Calculated properties

- Pr2CoTiO6 (P21/c): r2SCAN+U and HSE06 highest infrared-active longitudinal optical mode frequency 681 cm-1
- La2SiO4(CN2) (P-1): r²SCAN highest infrared-active longitudinal optical mode frequency 2121 cm-1
- Ti$_{3}$O$_{3}$N$_{2}$ (Cm, No. 8): r²SCAN highest infrared-active longitudinal optical mode frequency 864 cm-1
- tetragonal double perovskite Sr$_{2}$ZnWO$_{6}$: r²SCAN highest infrared-active longitudinal optical mode frequency 751 cm-1
- TlCl$_{2}$ (I4$_{1}$/a, No. 88): r2SCAN and r2SCAN+rVV10 highest infrared-active longitudinal optical mode frequency 295 cm-1
- MnTa$_{2}$O$_{6}$ (P4$_{2}$/mnm, No. 136): r2SCAN+U and HSE06 highest infrared-active longitudinal optical mode frequency 876 cm-1
- Sr2MgWO6 (I4/m): r²SCAN highest infrared-active longitudinal optical mode frequency 766 cm-1
- ZnAl$_{2}$Se$_{3}$S (P1, No. 1): r²SCAN highest infrared-active longitudinal optical mode frequency 458 cm-1